Calculated properties

## Sc0.133In0.867N in P63mc, random mixed crystal
DFT-r2SCAN results
enthalpy of formation: -0.33 eV atom⁻¹

## (010)-oriented wurtz-kesterite Ag2FeSiS4 surface, S termination above AgFeS
DFT-r2SCAN results
mean tensile surface stress (τ_11 + τ_22)/2: 0.3 N/m

## (001)-oriented Y2Ti3Si4 surface in P21/c, half a plane of Ti termination above Y
DFT-r2SCAN results
mean tensile surface stress (τ_11 + τ_22)/2: 1.3 N/m

## HfTiN2 in P4/mmm, dilute Fe solute
DFT-r2SCAN results
remark: it replaces Ti
enthalpy of dissolution per solute atom at saturation: 0.92 eV
solute relaxation volume: 0.5 Å³ per solute atom
μ_solute: 3.1 μ_B